Computed values

We ran r2SCAN molecular dynamics on the In PKA in indium phosphide (space group F-43m) (15.7 eV transferred to an atom coordinated to 4 P, single event, 144 atoms per cell, 0 K, initial momentum along [0.27 -0.77 1], 48° off the direction to a bonded atom, In lying 4.0 Å downrange at a lateral offset of 1.0 Å) and found that its excess potential energy over the defect-free crystal at t = 73.48 fs is 8.34 eV, its excess potential energy over the defect-free crystal at t = 113.64 fs is 9.74 eV, its excess potential energy over the defect-free crystal at t = 169.66 fs is 11.45 eV, its excess potential energy over the defect-free crystal at t = 247.92 fs is 11.35 eV, its excess potential energy over the defect-free crystal at t = 373.36 fs is 9.39 eV and its excess potential energy over the defect-free crystal at t = 561.2 fs is 9.87 eV.
We ran HSE06 hybrid DFT on a beryllium–beryllium defect pair (Be_Si–Be_Si) in 4H-silicon carbide (4H polytype, charge -1, spin 1/2, on the hexagonal site of Si and the hexagonal site of Si, about C1 symmetry, nucleus: Si with 4 C at 1.86 to 1.90 Å, 1.86 Å from the atom with the most spin) (remark: the isotropic part lacks core polarization) and found that its smallest-magnitude principal value of the ²⁹Si hyperfine tensor is 23.8 MHz, its intermediate-magnitude principal value of the ²⁹Si hyperfine tensor is 25.1 MHz and its ²⁹Si principal hyperfine coupling constant of largest magnitude is 26.9 MHz.